The (001) surface of CaSi2B2O8 in Pnma (ending in Si2O2 over O) was studied in r2SCAN meta-GGA, where its filled surface-state level above Ev equals 0.41 eV, its offset of the empty surface band minimum below the bulk CBM equals 0.26 eV and its azimuthally averaged tensile surface stress equals 0.5 N/m.
CuTaS3 (102) in Pnma, #62 (outermost layer S, subsurface S) was studied in r2SCAN meta-GGA, where its filled surface-state level above Ev equals 0.27 eV, its offset of the empty surface band minimum below the bulk CBM equals 0.24 eV and its azimuthally averaged tensile surface stress equals 0.2 N/m.
FeUSe3 (010) in Cmcm, #63 (outermost layer a half layer of Fe, subsurface Se) was studied in r2SCAN meta-GGA, where its filled surface-state level above Ev equals 0.10 eV and its azimuthally averaged tensile surface stress equals -1.9 N/m.
Within r2SCAN meta-GGA, LiSrBO3 (010) in P21/c, #14 (outermost layer O, subsurface Li) is found to have a filled surface-state level above Ev of 0.61 eV, an offset of the empty surface band minimum below the bulk CBM of 0.72 eV and an azimuthally averaged tensile surface stress of 1.5 N/m.